Computed values

At the harmonic transition-state theory on optB88-vdW//rev-vdW-DF2 level, the reaction Ru(CH2CHCHCH2)(PhEt)* → Ru(CH2CHCHCH2)* + PhEt* on Ru(10-15) (PhEt: ethylbenzene) (remark: the same calculation in rev-vdW-DF2 missed its lab check on barriers; the path may rise further; only an estimate, as no saddle converged) shows a log10 of the rate constant of the forward reaction in s⁻¹ at 200 °C of 11.4, a log10 of the rate constant of the forward reaction in s⁻¹ at 300 °C of 11.6, a log10 of the rate constant of the forward reaction in s⁻¹ at 400 °C of 11.7, a log10 k<sub>b</sub> (s⁻¹ per site, unit coverages) at 300 °C of -1.1 and a log10 of the reactive uptake coefficient per gas-surface collision at T = 300 °C of 0.0.